Calculated properties

Calculations on a substitutional Mg impurity at the Sn site in rutile SnO2 (P42/mnm) (charge 0, spin 1, about C2v symmetry, nucleus: Sn with 6 O at 2.01 to 2.15 Å, 2.15 Å from the atom with the most spin, mean of 2 alike) with DD-PBE0 on HSE06 geometries (remark: the isotropic part lacks core polarization) yield an isotropic ¹¹⁹Sn hyperfine coupling constant A_iso of 71.6 MHz and an anisotropic ¹¹⁹Sn hyperfine coupling constant b (A∥ = a + 2b) of 2.78 MHz.